Computed values

At the RPBE on rescaled PBEsol geometries level, a foreign Mn atom on the (111) crystal face of copper (Cu) [#225] (unreconstructed (557) slab with close-packed, square-faceted steps and 12.4 Å terraces, Mn embedded in the outermost layer on central terrace Cu sites at 7.6 Å intervals parallel to the step) shows a μ(Mn) of 4.0 μB. According to r²SCAN, the Mn-Mn pair (Mn on Al's site) in Al [Fm-3m] (108-site supercell, 2.86 Å apart, on lattice sites 2.82 Å apart, sharing 4 host neighbours, parallel moments) has a μ(Mn) of 3.26 μB. At the optB86b-vdW on r2SCAN geometries level, Mn diffusing by the vacancy mechanism in nickel monoaluminide (NiAl) [#221] (substitutional on the Ni site, paired with V_Ni) shows a m_Mn at the TS of 1.86 μB. At the r²SCAN level, Mn substituting for Ti at the I2 intrinsic stacking fault on (0001) in titanium (Ti) [#194] (remark: this method probably overstates the magnetism) shows a magnetic moment of Mn at the site nearest the fault plane of 3.62 μB and a magnetic moment of the manganese atom at a site remote from the fault plane of 3.60 μB.